DFT results

Calculations on orthorhombic Sr<sub>4</sub>Bi<sub>2</sub>S (space group Cmce) with r2SCAN+SOC (remark: The undoped crystal's own electrons and holes change the coefficient by 10 μV/K or more up to 10¹⁸ per cm³ at 900 K, and the second set's often at heavier doping and lower temperature too. Those values hang on the gap, and on giving electrons and holes the same relaxation time. r2SCAN usually makes a gap too narrow. HSE06 gives these bands a gap of 0.62 eV) yield a Seebeck tensor component S<sub>aa</sub> at 300 K without doping of -491 μV/K and a Seebeck coefficient S<sub>c</sub> of the undoped material at 300 K of -917 μV/K.
With r2SCAN+SOC, we obtain for monoclinic Ga<sub>3</sub>AsTeSe<sub>2</sub> (space group Cm) (remark: The undoped crystal's own electrons and holes change the coefficient by 10 μV/K or more up to 10¹⁸ per cm³ at 600 K and up to 10¹⁹ at 900 K, and the second set's often at heavier doping and lower temperature too. Those values, of which some even have their sign reversed, hang on the gap, and on giving electrons and holes the same relaxation time. r2SCAN usually makes a gap too narrow. HSE06 gives these bands a gap of 0.85 eV) a Seebeck coefficient along the most conductive principal axis at 300 K without doping of -142 μV/K.
Calculations on orthorhombic Bi<sub>4</sub>Se<sub>3</sub>S<sub>3</sub> (space group Pmc2<sub>1</sub>) with HSE06+SOC yield a Seebeck tensor component S<sub>bb</sub> at 600 K without doping of -128 μV/K and a Seebeck tensor component S<sub>bb</sub> at 900 K without doping of -145 μV/K.
With r2SCAN+SOC, we obtain for Li2AgSn2 (space group I41/amd) (remark: The undoped crystal's own electrons and holes change the coefficient by 10 μV/K or more up to 10²¹ per cm³ at 300 K, up to 10²¹ at 600 K and up to 10²¹ at 900 K, and the second set's often at heavier doping and lower temperature too. Those values hang on the overlap, and on giving electrons and holes the same relaxation time. r2SCAN can close a real gap) a Seebeck coefficient α at 300 K without doping of 6 μV/K.
Calculations on monoclinic Be<sub>2</sub>Sn<sub>2</sub>AsP<sub>3</sub> (space group C2) with HSE06+SOC yield a Seebeck coefficient α at 900 K without doping of 19 μV/K.
Calculations on tetragonal Cd<sub>5</sub>OS<sub>4</sub> (space group I-4m2) with r2SCAN+SOC (remark: The undoped crystal's own electrons and holes change the coefficient by 10 μV/K or more up to 10¹⁸ per cm³ at 900 K, and the second set's often at heavier doping and lower temperature too. Those values hang on the gap, and on giving electrons and holes the same relaxation time. r2SCAN usually makes a gap too narrow. HSE06 gives these bands a gap of 1.73 eV) yield a Seebeck tensor component S<sub>aa</sub> at 600 K without doping of -732 μV/K and a Seebeck coefficient S<sub>c</sub> of the undoped material at 600 K of -891 μV/K.
With r2SCAN+SOC, we obtain for monoclinic La<sub>2</sub>AlN<sub>3</sub> (space group C2/c) a Seebeck coefficient α at 900 K without doping of -549 μV/K.
With r2SCAN+SOC, we obtain for triclinic Ge<sub>7</sub>Si<sub>25</sub> (space group P1) (remark: The undoped crystal's own electrons and holes change the coefficient by 10 μV/K or more up to 10¹⁹ per cm³ at 900 K, and the second set's often at heavier doping and lower temperature too. Those values hang on the gap, and on giving electrons and holes the same relaxation time. r2SCAN usually makes a gap too narrow. HSE06 gives these bands a gap of 1.04 eV) a Seebeck coefficient along the most conductive principal axis at 300 K without doping of -206 μV/K, a S (undoped, second-best conducting axis, 600 K) of -44 μV/K, a S (undoped, second-best conducting axis, 900 K) of 2 μV/K and a Seebeck coeff. (intrinsic, 3rd most conductive direction, 900 K) of 8 μV/K.
With r2SCAN+SOC, we obtain for CaP2 (space group P21/c) (remark: The undoped crystal's own electrons and holes change the coefficient by 10 μV/K or more up to 10¹⁸ per cm³ at 900 K, and the second set's often at heavier doping and lower temperature too. Those values hang on the gap, and on giving electrons and holes the same relaxation time. r2SCAN usually makes a gap too narrow. HSE06 gives these bands a gap of 1.52 eV) a Seebeck coefficient along the most conductive principal axis at 600 K without doping of 187 μV/K, a Seebeck coefficient along the most conductive principal axis at 900 K without doping of 99 μV/K, a S (undoped, second-best conducting axis, 600 K) of 208 μV/K, a Seebeck coeff. (intrinsic, 3rd most conductive direction, 600 K) of -431 μV/K and a Seebeck coeff. (intrinsic, 3rd most conductive direction, 900 K) of -298 μV/K.
With r2SCAN+SOC, we obtain for InSb3S6 (space group P21/m) (remark: The undoped crystal's own electrons and holes change the coefficient by 10 μV/K or more up to 10¹⁸ per cm³ at 900 K, and the second set's often at heavier doping and lower temperature too. Those values hang on the gap, and on giving electrons and holes the same relaxation time. r2SCAN usually makes a gap too narrow. HSE06 gives these bands a gap of 1.73 eV) a Seebeck coefficient α at 600 K without doping of -425 μV/K.
With HSE06+SOC, we obtain for PdSi3P2 (space group P1) a Seebeck coeff. (intrinsic, 3rd most conductive direction, 900 K) of 14 μV/K.
Calculations on hexagonal Al<sub>4</sub>SiC<sub>4</sub> with HSE06+SOC yield a Seebeck tensor component S<sub>aa</sub> at 900 K without doping of -730 μV/K.
Calculations on SrWON2 (space group P1) with HSE06+SOC yield a Seebeck coefficient α at 600 K without doping of -324 μV/K.
Calculations on orthorhombic zirconium diphosphide (space group Pnma) with HSE06+SOC yield a Seebeck coefficient α at 300 K without doping of -1 μV/K.
With r2SCAN+SOC, we obtain for orthorhombic lanthanum disulfide (remark: The undoped crystal's own electrons and holes change the coefficient by 10 μV/K or more up to 10¹⁸ per cm³ at 900 K, and the second set's often at heavier doping and lower temperature too. Those values hang on the gap, and on giving electrons and holes the same relaxation time. r2SCAN usually makes a gap too narrow. HSE06 gives these bands a gap of 1.30 eV) a Seebeck tensor component S<sub>aa</sub> at 600 K without doping of -4 μV/K and a Seebeck tensor component S<sub>aa</sub> at 900 K without doping of 0 μV/K.
Calculations on monoclinic Ca<sub>3</sub>AsP (space group P2<sub>1</sub>/c) with HSE06+SOC yield a S (undoped, second-best conducting axis, 900 K) of -161 μV/K.